Formula, Symmetry, Case, Theory, Remark, Result
Ag2Nb2O3Se3, R3, -, optB86b-vdW, -, D(E) averaged from about 0.2 eV below to about 0.2 eV above EF 0.529 states/eV per atom
vanadium tin telluride (VSnTe₄), "P2/m, No. 10", at the lattice parameters of VPtTe₄, GGA-PBE, "doubtful: the run may have ended in a false, metastable or unconverged electronic or spin state", D(E) averaged from about 0.2 eV below to about 0.2 eV above EF 0.703 states/eV per atom; largest local magnetic moment (spin contribution) 0.000 μB